PBE predicts that AgMnCrF6 in R3 has a formation energy of -2.18 eV/atom.

r2SCAN gives Cr3OsO8H2 in #12 a formation energy of -1.81 eV/atom.

r²SCAN+U gives FeNbO4 (iron orthoniobate) in #12 a formation energy of -2.44 eV/atom.

PBE gives MgVO3 in P-1 (no spin) a formation energy of -2.49 eV/atom.

r2SCAN predicts that La2Hf5O13 in P1 has a formation energy of -3.76 eV/atom.

r2SCAN gives IF (iodine(I) fluoride) in #15 a formation energy of -0.72 eV/atom.

r²SCAN+U gives CrAgNaF6 in #15 a formation energy of -2.47 eV/atom.

r²SCAN+rVV10 gives PdRb4C16Cl6 in #6 a formation energy of -0.75 eV/atom.

r2SCAN gives Pt5Mg3O12 in #71 a formation energy of -1.33 eV/atom.

r2SCAN gives BaTl3Cl5 in #139 a formation energy of -1.74 eV/atom.

r2SCAN predicts that ScYB8 in #127 has a formation energy of -0.59 eV/atom.

r²SCAN+rVV10 gives K5RbS3 in #44 a formation energy of -1.26 eV/atom.

r2SCAN gives BeLiAs in #216 a formation energy of -0.51 eV/atom.

r²SCAN+U gives ScMnBa2O5 in #55 a formation energy of -3.02 eV/atom.

r2SCAN predicts that SnLi in #88 has a formation energy of -0.31 eV/atom. When SnLi (ζ) is measured, the formation enthalpy is -70.2 kJ/mol.

r2SCAN gives monoclinic strontium zinc tungstate a formation energy of -2.71 eV/atom.